Simulation summary

crystal  space group  system  method  elastic Debye temperature [K]
Mo5 Nb2  C2/m  -  hybrid DFT (HSE06)  447.4
Al1 As3 B1 Ga1  Cm  using the GaAlBP3 cell parameters  DFT (PBEsol)  415.4